First-principles data

orthorhombic TeSe3 (space group Fmmm)
functional: LDA
density of states within about 0.4 eV of the Fermi level: 0.520 states/eV per atom

tetragonal Ga5InN6 (gallium indium nitride) (space group P4/mmm), in the Sc5InN6 lattice
functional: GGA-PBE
remark: doubtful
density of states within about 0.4 eV of the Fermi level: 0.072 states/eV per atom

NbW3S4Se4 (space group Pm), +1.5% uniaxial strain along [010]
functional: GFN1-xTB (tight binding)
density of states within about 0.4 eV of the Fermi level: 0.310 states/eV per atom
energy relative to the unstrained cell: 1.826 meV/atom
uniaxial stress, positive in tension: 2.135 GPa

simple cubic tin
functional: GGA-PBEsol
density of states within about 0.4 eV of the Fermi level: 0.547 states/eV per atom
highest zone-centre vibration of the computed cell: 119.3 cm⁻¹

antiperovskite Mn3ZnC (space group Pm-3m), non-spin-polarized
functional: AM05
density of states within about 0.4 eV of the Fermi level: 1.578 states/eV per atom
energy relative to the ferromagnetic start: 142.5 meV per Mn atom

cubic ordered Hf0.5Zr0.5C (space group Fd-3m)
functional: GGA-PBE
density of states within about 0.4 eV of the Fermi level: 0.153 states/eV per atom

rhombohedral Cr3PO7 (space group R3m)
functional: GGA-PBE
density of states within about 0.4 eV of the Fermi level: 0.296 states/eV per atom
spin polarisation near the Fermi level: 99.61 %
largest spin moment on one atom: 2.875 μB

hexagonal Ir5B4 (iridium boride) (space group P6_3/mmc), (0001) biaxial strain, ε = +3%
functional: WC
density of states within about 0.4 eV of the Fermi level: 0.407 states/eV per atom

monoclinic In3Ag5O4 (indium silver oxide) (space group C2/m)
functional: LDA
density of states within about 0.4 eV of the Fermi level: 0.222 states/eV per atom

monoclinic HfW2TiO8 (hafnium tungsten titanium oxide) (space group Pm)
functional: GGA-PBEsol
density of states within about 0.4 eV of the Fermi level: 0.376 states/eV per atom

cubic antimony (space group Im-3m)
functional: LDA
density of states within about 0.4 eV of the Fermi level: 0.607 states/eV per atom

orthorhombic W3ReS8 (tungsten rhenium sulfide) (space group Pmm2), under uniaxial strain of +2.4% in the [001] direction
functional: LDA
density of states within about 0.4 eV of the Fermi level: 0.217 states/eV per atom

Ni3AgN (space group Pm-3m)
functional: rVV10
density of states within about 0.4 eV of the Fermi level: 0.903 states/eV per atom

tetragonal Mn2PCl (space group P4mm)
functional: rev-vdW-DF2
remark: doubtful
density of states within about 0.4 eV of the Fermi level: 0.451 states/eV per atom

orthorhombic tungsten semicarbide
functional: WC
density of states within about 0.4 eV of the Fermi level: 0.472 states/eV per atom

monoclinic Ti7TaSiC3 (space group Cm)
functional: r²SCAN
density of states within about 0.4 eV of the Fermi level: 0.633 states/eV per atom

orthorhombic Mn-Fe-Co compound MnFeCo (space group Fmm2)
functional: RPBE
density of states within about 0.4 eV of the Fermi level: 1.299 states/eV per atom
largest spin moment on one atom: 2.022 μB

NaCu3Ru2S6 (space group C2/m)
functional: rev-vdW-DF2
density of states within about 0.4 eV of the Fermi level: 0.559 states/eV per atom

tetragonal B7N6Sb (space group I-4m2)
functional: GGA-PBEsol
density of states within about 0.4 eV of the Fermi level: 0.075 states/eV per atom

orthorhombic MoReS2Te2 (space group Imm2), (010) biaxial strain, ε = +2%
functional: GGA-PBE
density of states within about 0.4 eV of the Fermi level: 0.418 states/eV per atom

cubic copper(II) chromite
functional: GGA-PBE
remark: doubtful
density of states within about 0.4 eV of the Fermi level: 0.516 states/eV per atom
spin polarisation near the Fermi level: 98.83 %

monoclinic TiMoN (titanium molybdenum nitride) (space group C2)
functional: LDA
density of states within about 0.4 eV of the Fermi level: 0.650 states/eV per atom

orthorhombic Na-Ga compound Na9Ga4 (space group Cmcm), under 3 GPa
functional: r²SCAN
remark: doubtful
density of states within about 0.4 eV of the Fermi level: 0.348 states/eV per atom

La2NiAl8 (space group P4/mmm), +2.25% shear strain between [001] and [110]
functional: GGA-PBE
density of states within about 0.4 eV of the Fermi level: 0.400 states/eV per atom
energy relative to the unstrained cell: 1.383 meV/atom
shear stress: 0.981 GPa